{"formula": "PdRu2La4", "sg": "Fdd2, orthorhombic", "xc": "r²SCAN", "average Bader volume of La [Å3]": 24.0, "average Bader volume of Ru [Å3]": 29.9, "average Bader volume of Pd [Å3]": 29.7}
{"formula": "PtRuP", "sg": "Pnma, orthorhombic", "xc": "r²SCAN", "ε_2 at 0.5 eV excluding the intraband (Drude) term": 46, "ε_2 at 0.75 eV excluding the intraband (Drude) term": 43, "ε_2 at 1 eV excluding the intraband (Drude) term": 33, "ε_2 at 1.25 eV excluding the intraband (Drude) term": 22, "ε_2 at 1.5 eV excluding the intraband (Drude) term": 20, "ε_2 at 2 eV excluding the intraband (Drude) term": 21}
{"formula": "Sn4Ag3CaSr2", "sg": "P-4m2, tetragonal", "xc": "r²SCAN", "N_4d(E_F) of Sr in states/(eV·Sr atom)": 0.35, "N_3d(E_F) of Ca in states/(eV·Ca atom)": 0.41, "N_4d(E_F) of Ag in states/(eV·Ag atom)": 0.073, "N_5s(E_F) of Sn in states/(eV·Sn atom)": 0.044, "N_5p(E_F) of Sn in states/(eV·Sn atom)": 0.76}
{"formula": "NpCoSrO5", "sg": "C2/c, monoclinic", "xc": "r2SCAN+U", "oxygen 2p occupation number per atom": 4.8, "occupied O 2p band center relative to the valence band maximum [eV]": -2.92}